WC predicts that the (112̄0) surface plane of rhombohedral Zn₂AsBr (space group R3m) (6.1 Å film) has an ionization energy of 5.38 eV.
revPBE+D3(BJ) gives a sheet of SnGeS2Se2 (space group Cm) (1 layer) an ionization energy of 5.99 eV.
PBE+D3 predicts that a sheet of MgH4ZnO4 (space group P2/m) (2 layers) has an ionization energy of 3.87 eV.
HSE06@PBE predicts that an ultrathin sheet of ordered MoSe$_{1.25}$S$_{0.75}$ (space group #8) (2 layers) (remark: doubtful) has an ionization energy of 5.19 eV.
PBEsol+D3 gives the chalcopyrite AgInS$_2$(110) surface (6.2 Å film) an ionization energy of 5.87 eV.
PBE gives the ordered Si$_{0.5}$Ge$_{0.25}$Sn$_{0.25}$(11$\bar{2}$0) surface (space group #156) (4.1 Å film, hydrogen-capped) an ionization energy of 5.46 eV.
PBE gives the orthorhombic MgSiN$_2$(100) surface (space group #33) (13.2 Å film) an ionization energy of 4.60 eV.
PBE+D3(BJ) predicts that an ultrathin sheet of GeP (space group #12) (1 layer) (remark: doubtful: the result may owe much to the strain of another method's geometry) has an ionization energy of 5.53 eV.